First-principles data

BEEF-vdW on rev-vdW-DF2 geometries predicts that an ordered monolayer of the amine C4H11N (R-NH2 → RNH2*, R = butyl) on bare Al(111) surface (packing density 4.15 molecules/nm², 2 per supercell) (remark: this kind of calculation missed its lab check; such changes were mostly too negative; a thicker slab binds a little more weakly; its size may be too small, as electrons may leak into the layer) has a work-function modification Δϕ due to the coating of -2.13 eV.